First-principles data

Crystal; Space group; System; Theory; Result
trigonal Al1 As2 In5 P4; No. 156; under biaxial strain of +2% in the (11-20) plane; DFT-HSE06; "theoretical lowest direct bandgap 0.696 eV; E_strain 8.600 meV atom⁻¹; average in-plane stress (tensile positive) 2.637 GPa"
monoclinic C16H11BrO; No. 14; external pressure of 1 GPa; HSE06+D3; "theoretical lowest direct bandgap 2.668 eV; hole effective mass mh* harmonically averaged over directions 3.391 m₀"
tetragonal K1 Nb1 O3; No. 99; under biaxial strain of +1% in the (110) plane; DD-RSH-CAM; theoretical lowest direct bandgap 4.744 eV
orthorhombic ordered Sn0.75Ge0.25O2; No. 71; -; DFT-PBEsol; theoretical lowest direct bandgap 0.886 eV
monoclinic As1 S2; No. 12; +2% [010] uniaxial strain, lateral dimensions fixed; GW (G0W0@r2SCAN); theoretical lowest direct bandgap 2.239 eV
trigonal Ca3 S1 Te2; No. 164; -; M06-SX; "theoretical lowest direct bandgap 3.345 eV; hole effective mass mh* harmonically averaged over directions 0.376 m₀"
ZrMoWO8; Cm; +1.5% uniaxial strain along [010], other dimensions held; GW (G0W0@HSE06); theoretical lowest direct bandgap 5.033 eV
TiSn2Se3S3; R3; on the lattice of HfSn2Se3S3; HSE06+D3(BJ); theoretical lowest direct bandgap 1.242 eV
C2H2N6O4; P21/c; at 6 GPa; DD-RSH-CAM; theoretical lowest direct bandgap 6.530 eV
rhombohedral As1 O6 Y3; No. 148; -; GW (G0W0@r2SCAN); theoretical lowest direct bandgap 4.052 eV
tetragonal La2 O5 Se2 Ti2; No. 139; keeping the La2Hf2O5Se2 lattice; DFT-HSE06; "theoretical lowest direct bandgap 1.393 eV; median optical transition energy 6.074 eV"
HHgOF; Pmn21; -; SCAN; theoretical lowest direct bandgap 0.592 eV